DFT results

Within PBEsol ΔSCF on r2SCAN geometries, platinum substituting for gallium (PtGa) in zincblende GaP in No. 216 (charge -3, atom: P with 1 Pt at 2.30 Å and 3 Ga at 2.30 to 2.31 Å, 2.3 Å from the defect) (remark: such values missed their lab check, which had only other elements; one k-point can split like atoms by about 0.3 eV) is found to have a core-level P 2p binding-energy shift (relative to the perfect crystal) of -1.08 eV.
Within PBEsol ΔSCF on r2SCAN geometries, the silicon–phosphorus complex (SiIn–PIn) in zincblende InP in No. 216 (charge +1, atom: P with 3 P at 2.24 to 2.27 Å, part of the defect) (remark: such values missed their lab check, which had only other elements; one k-point can split like atoms by about 0.3 eV) is found to have a core-level P 2p binding-energy shift (relative to the perfect crystal) of 1.72 eV.